When Nd replacing Sn in SnTe (#62) is calculated with r2SCAN+rVV10 with HSE06 band edges (remark: 4f levels left out), the (+/0) charge transition level above the VBM is 0.46 eV and the (+/0) charge transition level below the CBM is 0.00 eV. We ran r²SCAN on As on N's site next to Sc on Ga's site in wurtzite GaN (P63mc) and found that its (2+/+) charge transition level above the VBM is -0.30 eV and its (+/0) charge transition level above the VBM is 0.12 eV.